Simulation summary

CsLiSnS2 in C2/m
functional: DFT-r2SCAN
me*: 0.46 m0

KN3 in R-3m
functional: DFT-r2SCAN
me*: 1.05 m0